{"formula": "Zr6Ga2FeN3", "sg": "C2/m", "xc": "optB86b-vdW", "remark": "doubtful: it includes the strain energy of another functional's geometry", "formation enthalpy [eV/atom]": -1.12}
{"formula": "W4Cr", "sg": "I4/m", "xc": "HSE", "elastic constant C33 [GPa]": 562.0, "elastic constant C44 [GPa]": 149.3, "polycrystalline Poisson's ratio ν (Hill average)": 0.283, "aggregate compressional wave velocity V_P [km s⁻¹]": 5.530, "v_t (polycrystal) [km s⁻¹]": 3.040, "elastic Debye temperature θ_D [K]": 409.1}
{"formula": "AlAuHf", "sg": "P-62m", "xc": "GGA-PBEsol", "V/N [Å3/atom]": 18.0}
{"formula": "SnO (tin(II) oxide)", "sg": "Pmn21", "case": "+1.5% shear strain between [100] and [010]", "xc": "LDA", "strain energy E_s [meV per atom]": 0.089, "σ_shear [GPa]": 0.103}
{"formula": "InBPAs", "sg": "Pmm2", "xc": "PET-OMAD-S (machine-learned potential)", "V/N [Å3/atom]": 18.6}
{"formula": "Al2GaAs3", "sg": "P3m1", "case": "+1% biaxial strain in the (10-10) plane", "xc": "PBE0-1/3", "calculated E_g^dir [eV]": 3.126}
{"formula": "HgNa2S2", "sg": "I4/mmm", "case": "on the lattice of Na2HgSe2", "xc": "r²SCAN", "lowest zone-centre optic mode frequency (negative when imaginary) [1/cm]": 40.65, "⟨ε_∞⟩": 3.469, "orientationally averaged refractive index in the long-wavelength limit": 1.863, "Δn (n_e − n_o)": 0.419}
{"formula": "Sr3BaCl4Br4", "sg": "I4mm", "xc": "r²SCAN", "ρ [g/cm^3]": 3.695, "average nearest-neighbor distance [angstrom]": 3.119, "a-axis length [angstrom]": 7.295, "length of lattice vector c [angstrom]": 14.55, "average distance from Sr to its 8 nearest neighbors [angstrom]": 3.136, "average distance from Ba to its 8 nearest neighbors [angstrom]": 3.221}
{"formula": "LiAlS2 (lithium aluminum disulfide)", "sg": "I-42d", "xc": "LDA", "remark": "without LO-TO splitting", "ω_max(Γ) [1/cm]": 449}
{"formula": "Sn2TiZrHf4", "sg": "I4/mmm", "xc": "GAM", "formation enthalpy [eV/atom]": -0.26}
{"formula": "InLaFr2I6", "sg": "Fm-3m", "xc": "GGA-PBEsol", "V/N [Å3/atom]": 51.4}
{"formula": "SnGe4", "sg": "R3m", "xc": "GFN1-xTB (tight binding)", "elastic constant C44 [GPa]": 25.43, "polycrystalline Poisson's ratio ν (Hill average)": 0.325, "Vickers hardness H_V from an empirical formula [GPa]": 3.904, "aggregate compressional wave velocity V_P [km s⁻¹]": 4.355, "v_t (polycrystal) [km s⁻¹]": 2.218, "elastic Debye temperature θ_D [K]": 250.2}
{"formula": "TiLi2N2", "sg": "P-3m1", "case": "-1.2% uniaxial strain along [1-100]", "xc": "DD-RSH-CAM", "calculated bandgap [eV]": 2.14}
{"formula": "Au2Ag6Te3Se", "sg": "R3", "xc": "r²SCAN", "V/N [Å3/atom]": 24.7}
{"formula": "Cu2ZnSiO4", "sg": "C2/m", "xc": "GGA-PBEsol", "formation enthalpy [eV/atom]": -1.50}
{"formula": "RhNiF6", "sg": "R-3", "case": "+2.4% biaxial strain in the (0001) plane, other dimensions held", "xc": "LDA", "net spin moment [μB per atom]": 0.34}